Simulation summary

[DFT-r2SCAN] orthorhombic Mg6RhAu5 in Cmmm: unscreened plasma frequency = 7.03 eV, RMS Fermi velocity = 10.1 ×10⁵ m/s, ρ·λ = 10.4 ×10⁻¹⁶ Ω m², ħω_p,min = 6.64 eV, Drude plasma energy (maximum over directions) = 7.34 eV, ρλ along the most favorable axis = 9.76 ×10⁻¹⁶ Ω m²
[DFT-r2SCAN] cubic NiRh2S4 in Fd-3m: unscreened plasma frequency = 2.12 eV, RMS Fermi velocity = 2.41 ×10⁵ m/s, ρ·λ = 29.3 ×10⁻¹⁶ Ω m²
[DFT-r2SCAN] tetragonal Pd2ZnAl2 in P4/mbm: unscreened plasma frequency = 5.37 eV, RMS Fermi velocity = 9.92 ×10⁵ m/s, ρ·λ = 17.6 ×10⁻¹⁶ Ω m², ħω_p,min = 5.29 eV, Drude plasma energy (maximum over directions) = 5.53 eV, ρλ along the most favorable axis = 15.2 ×10⁻¹⁶ Ω m²
[DFT-r2SCAN] tetragonal Ba2Au3InSn4 in P-4m2: unscreened plasma frequency = 3.94 eV, RMS Fermi velocity = 6.70 ×10⁵ m/s, ρ·λ = 23.0 ×10⁻¹⁶ Ω m², ħω_p,min = 2.52 eV, Drude plasma energy (maximum over directions) = 4.49 eV, ρλ along the most favorable axis = 18.2 ×10⁻¹⁶ Ω m²
[DFT-r2SCAN] tetragonal La2Ni3As4 in P-4m2: unscreened plasma frequency = 3.54 eV, RMS Fermi velocity = 4.57 ×10⁵ m/s, ρ·λ = 19.1 ×10⁻¹⁶ Ω m², ħω_p,min = 3.14 eV, Drude plasma energy (maximum over directions) = 3.72 eV, ρλ along the most favorable axis = 17.3 ×10⁻¹⁶ Ω m²
[DFT-r2SCAN] orthorhombic La4Cu3Ag in Pmm2: unscreened plasma frequency = 3.17 eV, RMS Fermi velocity = 3.57 ×10⁵ m/s, ρ·λ = 19.0 ×10⁻¹⁶ Ω m², ħω_p,min = 2.57 eV, Drude plasma energy (maximum over directions) = 3.53 eV, ρλ along the most favorable axis = 16.1 ×10⁻¹⁶ Ω m²
[r2SCAN+rVV10] monoclinic Ba6RhTe2I3 in C2/m: unscreened plasma frequency = 1.08 eV, RMS Fermi velocity = 1.70 ×10⁵ m/s, ρ·λ = 76.7 ×10⁻¹⁶ Ω m², ħω_p,min = 0.91 eV, Drude plasma energy (maximum over directions) = 1.17 eV, ρλ along the most favorable axis = 61.3 ×10⁻¹⁶ Ω m²
[DFT-r2SCAN] tetragonal Ca2NiIr3As4 in P-4m2: unscreened plasma frequency = 3.83 eV, RMS Fermi velocity = 4.91 ×10⁵ m/s, ρ·λ = 17.2 ×10⁻¹⁶ Ω m², ħω_p,min = 2.07 eV, Drude plasma energy (maximum over directions) = 4.46 eV, ρλ along the most favorable axis = 12.8 ×10⁻¹⁶ Ω m²